cubic Y<sub>3</sub>MgS in Pm-3m was studied in DFT (PBEsol), where its N(E) within ~0.2 eV of E<sub>F</sub> equals 0.865 states/eV per atom, its G<sub>VRH</sub> equals 39.18 GPa, its modulus of elasticity (Hill average) equals 97.24 GPa, its elastic stiffness c11 equals 149.5 GPa, its elastic stiffness c12 equals 19.05 GPa and its elastic stiffness c44 equals 27.49 GPa.
orthorhombic Cd<sub>2</sub>Zn<sub>2</sub>SSe<sub>2</sub>Te in Amm2 was studied in Stillinger-Weber (force field), where its G<sub>VRH</sub> equals 31.84 GPa, its modulus of elasticity (Hill average) equals 81.96 GPa, its highest phonon frequency at q = 0 for the cell used in the calculation equals 403.4 cm-1, its Cd<sub>4</sub>SSe<sub>2</sub>Te–Zn<sub>4</sub>SSe<sub>2</sub>Te mixing energy (Amm2 endmembers as reference) equals 17.39 meV per atom, its isotropic Poisson ratio (VRH) equals 0.287 and its aggregate compressional wave velocity V<sub>P</sub> equals 4.441 km/s.